Computed values

crystal	symmetry	functional	result	experiment
PbHf$_{10}$Si	C2/m, No. 12	r2SCAN	crystallographic density D$_{x}$ 13.06 g/cm3; average nearest-neighbor distance ⟨d$_{NN}$⟩ 2.997 Å; a-axis lattice constant 8.695 Å; unit-cell parameter b 8.403 Å; cell length c 7.359 Å; conventional unit cell angle β 107.2 degrees	-
ZnNb$_{4}$C$_{2}$S	P$\bar{6}$m2, No. 187	HSE06	volume 14.0 Å³ per atom	-
WO$_{2}$Cl$_{2}$	Pmc2$_{1}$, No. 26	r²SCAN+rVV10	a-axis lattice constant 7.976 Å; unit-cell parameter b 3.865 Å; cell length c 7.625 Å; crystallographic density D$_{x}$ 4.051 g/cm3; average nearest-neighbor distance ⟨d$_{NN}$⟩ 1.973 Å	WO2Cl2 (orthorhombic): density = 4.67 g/cm³ (298 K)
Zn$_{2}$SSe	P3m1, No. 156	Stillinger-Weber (force field)	volume 21.4 Å³ per atom	-
TiNbVW	F-43m	LDA	volume 15.0 Å³ per atom	-
Ba3MgN2O	P4/mmm	SevenNet-0 (machine-learned potential)	min. optical phonon freq. at Γ (imag. as negative) -53.98 1/cm	-
Ga$_{2}$BaSb	P4mm, No. 99	PBEsol	density of states N(E) averaged over approximately E$_{F}$ ± 0.2 eV 0.339 states/eV per atom; average Fermi velocity 4.970 10⁵ m/s; isotropic shear modulus μ (Hill approximation) 20.63 GPa; polycrystalline Young's modulus (Hill) 52.06 GPa; C11 58.27 GPa; C12 18.98 GPa	-
AlAuO$_{2}$	Pna2$_{1}$, No. 33	PBEsol	bulk modulus K 95 GPa	-